First-principles data

- Rh3PtAl4 (R-3m): PET-OMat-S (machine-learned potential) formation energy -1.0 eV per atom
- Mn2IrCo2PtAl2 (P-4m2): HSE06 formation energy -0.7 eV per atom
- SrCu3O4 (P4/mmm): MS1 (remark: doubtful: it includes the strain energy of another functional's geometry) formation energy -1.2 eV per atom
- HfPt2Al (Fm-3m): PET-OMAD-S (machine-learned potential) formation energy -1.0 eV per atom
- KPuCO5 (P63/mmc): r²SCAN formation energy -2.5 eV per atom
- Sr2ZrPbO6 (C2/m): SevenNet-0 (machine-learned potential) formation energy -2.5 eV per atom
- Cr5Re2 (I4/mmm): r²SCAN (remark: doubtful: the reference from which the result counts may be unsound) formation energy 0.2 eV per atom
- KCdInCl6 (P312): r²SCAN formation energy -1.6 eV per atom
- Na3Ag3Bi2 (R-3m): HSE06 formation energy -0.3 eV per atom
- In6N2P3Sb (Pm): SCAN (remark: doubtful: it includes the strain energy of another functional's geometry) formation energy -0.1 eV per atom
- ordered PbS0.5Te0.5 (C2/m): RPA@r2SCAN formation energy -0.6 eV per atom
- KGdTe2 (R-3m): r²SCAN formation energy -1.6 eV per atom
- Ni8N (Fm-3m): MACE-MPA-0 (machine-learned potential) formation energy 0.0 eV per atom
- ErZnSn (P63/mmc): MACE-MPA-0 (machine-learned potential) formation energy -0.5 eV per atom
- CaNiF6 (R-3): PBEsol formation energy -2.4 eV per atom
- CaZrSi2O7 (C2): PBEsol formation energy -3.2 eV per atom